compound	symmetry	system	method	shortest Nb–O bond length, q = +2 [Å]	displacement of Nb from the lattice site in charge state +2 [Å]	shortest Nb–O bond length, q = +1 [Å]	displacement of Nb from the lattice site in charge state +1 [Å]	shortest Nb–O bond length, q = 0 [Å]	displacement of Nb from the lattice site in charge state 0 [Å]
Dy2O3	Ia-3	Nb-for-Dy substitution, substitutional site 8a, coordination number 6 with O ligands, mean bond length at the site 2.28 Å	HSE06 hybrid DFT	2.01	0.00	2.08	0.00	2.16	0.00